DFT results

Crystal; Symmetry; Case; Functional; Remark; Calculated band gap [eV]
PBr5; P4/nmm; -; HSEsol; -; 0.68
C2H2N2S2; Pbca; at p = 4.5 GPa; HSE06+D3(BJ); doubtful: the cells may differ in a second way, such as a distortion that only some of them made, so their differences needn't come from the stated change; 3.64